Calculated properties

cubic nickel (Ni) [Pm3̄n] was studied in rSCAN, where its magnetic moment equals 0.67 μB/atom. Measurements on Ni (Fm-3m) find a saturation moment per atom of 0.6 μB (bulk).